Calculated properties

H$_3$PO$_4$-mediated Sc–O bond scission in the Sc$_2$O$_3$ model cluster Sc(OH)$_2$(H$_2$O)-OSc(OH)$_2$(H$_2$O) in water, 3 additional explicit H₂O, etchant at 1 mol L⁻¹, path starting with binding of the new group at the metal center
functional: ωB97M-V/SMD//B3LYP-D4
remark: this method missed its lab check; includes the metal's uptake of water; the metal may hold too few waters; forms with a further bridge, which can be much lower, were left out
electronic energy of TS2 (Sc-O bond cleavage and H transfer) relative to the separated reactants: -206.0 kJ/mol

vapor-phase ligand metathesis of SnH$_3$Cl with AlH$_3$ giving SnH$_4$ and AlH$_2$Cl
functional: transition-state theory with Eckart tunneling on PW6B95-D3(BJ)//ωB97X-D3(BJ)
remark: not checked against measurements; overstated, as the saddle lies below the reactants
log10 of the high-pressure-limit rate constant (cm³ molecule⁻¹ s⁻¹) at 100 °C: -9.4
log10 of the high-pressure-limit rate constant (cm³ molecule⁻¹ s⁻¹) at 200 °C: -9.3
log10 of the high-pressure-limit rate constant (cm³ molecule⁻¹ s⁻¹) at 300 °C: -9.4
log10 of the high-pressure-limit rate constant (cm³ molecule⁻¹ s⁻¹) at 400 °C: -9.6

bare Ni(111), ordered monolayer of the phosphonic acid C11H25O3P (R-PO(OH)2 → RPO3H* + ½ H2, R = undecyl), 3.85 molecules per nm², 1 per cell
functional: BEEF-vdW on rev-vdW-DF2 geometries
remark: not checked against measurements
average reaction energy per adsorbate (uncoated surface and gas as reference, negative = favourable): -1.47 eV
work function of the bare surface: 5.28 eV

silicon (100)-(2×1) surface, dimer dangling bonds each saturated by one H, reaction Si-H* + Cu(hfac)2 → Si-Cu(hfac)* + Hhfac (ligand exchange on a hydrogen-ended surface), A = 1.18 nm² per surface cell
functional: RPBE//r²SCAN+rVV10
remark: not checked against measurements
energetic span δE, max(E$_j$ − E$_i$) with state j after state i, desorption included: 1.81 eV

Pca2_1 Hf$_{0.5}$Zr$_{0.5}$O$_2$(111) ferroelectric capacitor with Pt(111) electrodes under short-circuit boundary conditions, 6 cation planes thick, ordered alloy, fcc Pt strained to fit the film, abrupt single-domain model, polarization counted from cubic fluorite, polarized from bottom to top, with one O vacancy just above cation plane 4 from the bottom (by its place in the cubic fluorite), on a site that is fourfold in the bulk, one per 45 Å², neutral cell, planes counted from the interface that the polarization points away from
functional: r²SCAN+rVV10
remark: not checked against measurements; an electrode reconstructed
average atoms-in-molecules (AIM) charge per cation in cation layer 1: 2.62 e
average atoms-in-molecules (AIM) charge per cation in cation layer 2: 2.67 e
average atoms-in-molecules (AIM) charge per cation in cation layer 3: 2.67 e
average atoms-in-molecules (AIM) charge per cation in cation layer 4: 2.64 e
average atoms-in-molecules (AIM) charge per cation in cation layer 5: 2.65 e
average atoms-in-molecules (AIM) charge per cation in cation layer 6: 2.54 e

hydroxylated m-HfO$_2$($\bar{1}$11) (2.3 terminal OH nm⁻², 2.3 bridging OH nm⁻²), reaction O-H* + O-ZrCl3* → (O)2ZrCl2* + HCl (later ligand exchange; following O-H* + ZrCl4 → O-ZrCl3* + HCl; the grafted Zr is bonded to two O and one OH of the surface), in-plane supercell area of 1.31 nm²
functional: r²SCAN+rVV10
energy of the slab's highest occupied state with respect to vacuum prior to reaction: -7.78 eV
vacuum-aligned lowest empty level of the slab before the surface reaction: -3.04 eV
Δμ$_⊥$ per cell (TS minus unreacted surface, positive toward vacuum): 0.06 e Å

C [Fd-3m], Be on C's site, charge 0, spin 1, about Cs symmetry, nucleus: C with 3 C at 1.49 to 1.52 Å and 1 Be at 1.64 Å, 2.74 Å from the atom with the most spin
functional: r²SCAN on HSE06 geometries
spin-up minus spin-down electron count in the atom's Voronoi cell: 0.138 electrons

low-cristobalite SiO$_2$(101) carrying 4.9 single (Q³) SiOH groups per 100 Å², reaction O-H* + Ta(OMe)5 → O-Ta(OMe)4* + MeOH (first ligand exchange), in-plane supercell area of 1.63 nm²
functional: r²SCAN+rVV10
remark: this method missed its lab check on barriers
activation energy from the adsorbed state: 0.02 eV
E$_{TS}$ relative to the separated reactants: -1.46 eV
E(TS) − E(adsorbed products): 0.50 eV
overall barrier height including desorption, max(E$_j$ − E$_i$) over all states i and later states j: 1.07 eV

GaN (gallium nitride), rhodium interstitial (Rh$_\text{i}$), charge +2, spin 1/2, about Cs symmetry, nucleus: Ga with 4 N at 1.82 to 2.07 Å and 1 Rh at 2.29 Å, 2.29 Å from the atom with the most spin
functional: DD-PBE0 on HSE06 geometries
e²qQ/h for ⁶⁹Ga: -67.2 MHz
spin-up minus spin-down electron count in the atom's Voronoi cell: -0.003 electrons

one adsorbed Re atom on an Cu(111) substrate
functional: r²SCAN+rVV10
d$_{min}$(adatom–Cu) at the saddle point of the lowest-energy hopping path: 2.42 Å
h$_{TS}$ of the easiest hop (zero at the clean surface's outermost atom): 1.91 Å
net atomic charge from Bader analysis at the saddle of the easiest hop: 0.15 e
unsigned Hirshfeld spin moment of the adatom in the transition state for the easiest hop: 4.01 μ_B

ZnSe (zinc selenide), substitutional arsenic impurity at the selenium site (As$_\text{Se}$), defect charge of -1
functional: HSE06
onsite force constant Φ$_{ii}$ of the arsenic atom along any direction: 12.2 eV/Å²

4H-SiC, substitutional vanadium impurity at the silicon site paired with antisite silicon on the carbon sublattice, 4H polytype, charge 0, spin 1/2, on the quasi-cubic site of C and the quasi-cubic site of Si, about C1 symmetry, nucleus: Si with 3 C at 1.88 to 1.89 Å and 1 Si at 2.19 Å, 3.77 Å from the atom with the most spin
functional: PBEsol on HSE06 geometries
remark: the isotropic part lacks core polarization
isotropic hyperfine interaction with the ²⁹Si nucleus: -20.8 MHz
anisotropic ²⁹Si hyperfine constant b (A∥ = a + 2b): -1.71 MHz

aqueous-phase rupture of the Si–N linkage in Si(CH$_3$)(OH)$_2$-NHSiH$_3$, a cluster mimicking SiCN, by a pair of HF molecules, reactants plus 3 explicit H2O, preformed etchant complex conc. 1 M, associative mechanism
functional: r²SCAN-D4/SMD//B3LYP-D4
remark: this method missed its lab check; the change with temperature is unreliable; ωB97M-V's Si-N barriers are far below those from measured etch rates
log10(k$_{Eyring}$/s⁻¹) per bond at 80 °C with 1 mol/L pre-associated etchant: 5.7

migration of Ta vacancies along the (10$\bar{1}$3) twin boundary in TaN with the WC structure
functional: PBEsol
remark: not checked against measurements
E$_m$ along [1$\bar{2}$10]: 2.41 eV
E$_m$ along [30$\bar{3}$$\bar{2}$]: 3.49 eV
minimum migration barrier over directions, relative to the bulk value: 0.53 eV
migration barrier in the easiest direction minus the bulk's, plus the segregation energy: -0.78 eV

sapphire (Al$_2$O$_3$), zirconium–zirconium complex (Zr$_\text{Al}$–Zr$_\text{Al}$), charge +1, spin 1/2, about D3 symmetry, nucleus: O with 2 Al at 1.86 Å and 2 Zr at 2.16 Å, 2.16 Å from the atom with the most spin, mean of 3 alike
functional: PBEsol on HSE06 geometries
¹⁷O isotropic hyperfine coupling constant: -5.28 MHz
¹⁷O dipolar hyperfine coupling T (A∥ = a$_{iso}$ + 2T): -5.06 MHz
¹⁷O nuclear quadrupole coupling e²Qq/h: -2.80 MHz
spin-up minus spin-down electron count in the atom's Voronoi cell: 0.051 electrons

amorphous In-Ga-Zn oxide (In:Ga:Zn = 10:1:1), O atom (neighbours Zn at 2.05 Å (which has 4 O), In at 2.21 Å (5 O), In at 2.22 Å (5 O), In at 2.27 Å (5 O); 1.64 Å from the defect) at an O vacancy (charge +2; the missing O was bonded to 2 In and 1 Zn; nearest metals Zn at 1.9 Å, In at 2.2 Å, In at 2.3 Å, In at 3.2 Å and In at 3.5 Å), 1 eV broadening, energy scale calibrated to ZnO's measured peak
functional: r²SCAN with a full core hole
remark: not checked against measurements; a learned potential made the glass
O K-edge XANES peak height (absolute cross section, peak 1 of 2): 1.21 Mb
O K-edge XANES peak height (absolute cross section, 2nd of 2 peaks): 0.78 Mb

a-InZnO (In:Zn = 5:1), In atom (neighbours O at 2.07, 2.09, 2.09 and 2.12 Å; nearest metal In at 3.21 Å; 2.21 Å from the defect) at an O vacancy (charge +2; the missing O was bonded to 3 In; nearest metals In at 2.2 Å, In at 2.4 Å, In at 2.7 Å, Zn at 2.9 Å and In at 3.4 Å)
functional: HSE06 ΔSCF on r²SCAN geometries
remark: not checked against measurements; a learned potential made the glass; without the cell's charged background, about 0.2 eV higher per unit of positive charge
indium 3d core-level binding energy minus its mean value in the film without defects: 0.90 eV

vapor-phase ligand metathesis of PtHCl(CO)$_2$ with SiH$_4$ giving PtH$_2$(CO)$_2$ and SiH$_3$Cl
functional: CCSD(T)//ωB97X-D3(BJ)
remark: not checked against measurements; its basis overbinds saddles with such heavy atoms, so the barrier is probably too low
singlet TS enthalpy at 298 K with respect to the isolated reactants (step 2 of 2): 72.9 kJ/mol

clean Ru(0001), band of the W-F stretch of F bonded to Ru and W (mixed with the skeletal bend at W bonded to five F and three Ru; the lower in wavenumber of 2 such; one mode per cell) at the reacting site before the step WF5* → WF4* + F* (earlier: WF6 dissociates at its bond to F), in-plane cell area of 1.0 nm²
functional: r²SCAN+rVV10
remark: such values missed their lab check in r2SCAN+rVV10
harmonic vibrational wavenumber ν̃: 372 cm-1

Si-Si bond oxidation by H$_2$SO$_5$ in water (silicon cluster model Si(SiH$_3$)(OH)$_2$-SiH$_3$), 3 more explicit waters, c(etchant) = 1 mol/L, etchant preassembled, oxidation in one step
functional: LC-ωPBE-D3(BJ)/SMD//B3LYP-D4
remark: this method missed its lab check
Gibbs free energy of activation ΔG‡ at 25 °C for the greatest climb from the reactants or any previously reached minimum: 102.7 kJ/mol
log10(k$_{Eyring}$/s⁻¹) per bond at 25 °C with 1 mol/L pre-associated etchant: -5.2

hydroxylated (001) face of anatase-phase TiO$_2$ bearing 4.7 terminal OH groups per square nanometer, surface Ti atom (bonded to 6 O; 1.5 Å below the adsorbate-free surface's top heavy atom; one of 2 alike) beside intact adsorbed HfBr4, surface coverage 0.78 nm⁻²
functional: r²SCAN on r²SCAN+rVV10 geometries
remark: the real surface's full reconstruction is left out; less sure, as electrons probably drifted into a level that the hole pulls down
Ti Bader charge (core-hole state, incl. hole charge): 2.13 e

amorphous indium gallium zinc oxide with an atomic ratio of In:Ga:Zn = 2:3:1, O atom (bonded to 2 In and 1 Ga at 1.86 to 2.20 Å), quenched, defect-free, sample ID 4
functional: LAK on r²SCAN geometries
remark: such values missed their lab check; a learned potential made the glass
¹⁷O C_Q: 4.70 MHz

thermal ALD of RuAl on Al/Ru-terminated RuAl(110) from Ru(EtCp)2, then AlH3(N(CH3)3), doses: 10 Pa for 2 s then 100 Pa for 10 s, with 5 s purges
functional: a mean-field microkinetic model on r²SCAN+rVV10//rev-vdW-DF2 (worse than guessing on published processes)
remark: this model missed its lab check; the model has no sink for the precursor's carbon, so any that stays limits growth; the slab's lower magnetic state isn't used; the cycles deposit an excess of the co-reactant's metal, with solid AlN favoured; the co-reactant alone keeps depositing its own metal
net growth per cycle (GPC) of Al at 200 °C: 1.1e+07 atoms/nm²
net growth per cycle (GPC) of Ru at 200 °C: 0.00 atoms/nm²
net growth per cycle (GPC) of Al at 300 °C: 1.2e+07 atoms/nm²
net growth per cycle (GPC) of Ru at 300 °C: 0.00 atoms/nm²

β-Si$_3$N$_4$(0001) surface terminated with 6.0 NH$_2$ and 6.0 NH per nm², band of the antisymmetric N-H stretch of NH2 bonded to Hf (3 modes per cell) at the reacting site after the step N-HfCl(NH2)2* + NH3 → N-Hf(NH2)3* + HCl (earlier: HfCl4 binds at N-H and loses Cl as HCl, then NH3 replaces the grafted group's Cl with NH2, releasing HCl (twice)), in-plane cell area of 1.5 nm²
functional: r²SCAN+rVV10
remark: such values missed their lab check in r2SCAN+rVV10; the product may have lower forms
intensity-weighted harmonic frequency ΣI_iω_i/ΣI_i: 3566 cm-1
anharmonic vibrational frequency in the Morse approximation: 3406 cm-1
harmonic frequency with H replaced by D: 2625 cm-1